Calculated properties

Task: estimate the DFT (PBEsol) result for Sc₃AlN₄ (Cmmm, orthorhombic).
Answer: energy relative to the P21/m order 17.08 meV/atom

Q: What does mTASK give for Eu₂H₃Cl (P3̄m1, trigonal)?
A: The magnetic moment is 2.33 μB per atom.

Task: estimate the PET-OMat-S (machine-learned potential) result for Ti₂W₇ (P3̄m1, trigonal).
Answer: volume 16.1 Å³ per atom

Task: estimate the DFT (PBEsol) result for CaGe2S3 (P-3m1) (remark: doubtful).
Answer: mean electronic relative permittivity 13.39 and long-wavelength refractive index (mean over directions) 3.659

Q: What does optB88-vdW give for LiTaTe2 (P63/mmc)?
A: The volume is 22.9 Å³ per atom.

Q: What does r2SCAN meta-GGA give for V₂MoSn (Ama2, orthorhombic) (biaxially strained by +1.5% in the (010) plane)?
A: The lattice constant a is 5.055 Å, the lattice constant b is 6.940 Å, the lattice constant c is 7.191 Å, the density is 8.334 g/cm³, the mean distance to the nearest neighbour is 2.551 Å and the shortest distance from Sn to its first shell of neighbours is 2.754 Å.

Task: estimate the PET-MAD-S 1.6 (machine-learned potential) result for PbAu₂SiS₄ (I222, orthorhombic).
Answer: volume 24.2 Å³ per atom

Q: What does DFT (PBEsol) give for YSc₂AlC (P4/mmm, tetragonal)?
A: The formation energy is -0.55 eV per atom.

Q: What does DFT-LDA give for CdSnO₃ (cadmium metastannate) (R3̄c, rhombohedral) (+2% biaxial strain in (0001), no Poisson relaxation)?
A: The calculated band gap is 0.35 eV.
In experiments on unstrained CdSnO3 (perovskite), the band gap is 3.0 eV.

Task: estimate the r2SCAN meta-GGA result for MoCu3Te4 (P-43m).
Answer: bulk modulus 30 GPa

Q: What does r2SCAN meta-GGA give for V₃In (P4/mmm, tetragonal) (lattice fixed to that of Nb₃In)?
A: The mean distance to the nearest neighbour is 2.692 Å and the mean distance from the V site to its first shell of neighbours is 2.925 Å.

Q: What does rVV10 give for Cr3Si-type V₃Ni (lattice fixed to that of V₃Ir) (remark: doubtful)?
A: The largest spin moment on one atom is 0.000 μB.